Computed values

Q: What does r2SCAN give for interstitial C at the Σ7 (321)[-111] symmetric tilt grain boundary in CsCl-type NiAl (most stable site, one solute atom per 0.92 nm²)?
A: The nearest Ni neighbor distance of the C solute is 1.96 Å, the nearest Al neighbor distance of the C solute is 2.14 Å, the C solute charge from Bader analysis is -2.14 e and the Voronoi atomic volume of segregated C is 8.6 Å³.